DFT results

## Ti3ZrNb2N6 (P3m1)
r2SCAN results
density of states within about 0.4 eV of the Fermi level: 0.410 states/eV per atom

## ordered Ge2.5Si0.5N4 (F-43m, No. 216), +3% uniaxial strain parallel to [111]
PBEsol results
volume: 9.9 Å³ per atom

## Eu4Pd13Au9 (P-6m2, No. 187)
PBE+U results
lattice constant a: 12.10 Å
lattice constant c: 4.220 Å

## lithium tetrabromoaluminate (LiAlBr4) (P-4m2, No. 115)
PBE+D3 results
remark: doubtful: the cell is unstable against strain in DFT
elastic constant C11: -15.95 GPa
elastic constant C12: 105.5 GPa
elastic constant C13: 23.57 GPa
elastic constant C33: 31.16 GPa
elastic constant C44: -42.62 GPa

## SnPb2S3 (I4/mmm, No. 139), +0.75% uniaxial strain parallel to [001]
AM05+SOC results
volume: 25.2 Å³ per atom

## VSiC2 (R3m, No. 160)
PET-MAD-S 1.6 (machine-learned potential) results
shear modulus (Hill average): 102.2 GPa
Young's modulus (Hill average): 265.6 GPa
elastic constant C11: 384.3 GPa
elastic constant C12: 112.8 GPa
elastic constant C13: 155.4 GPa
elastic constant C33: 366.3 GPa

## BaCaRuO4 (I4mm, No. 107)
AM05 results
density of states within about 0.2 eV of the Fermi level: 0.512 states/eV per atom

## Sn2CGe (R3m)
PBE results
density of states at the Fermi level: 0.172 states/eV per atom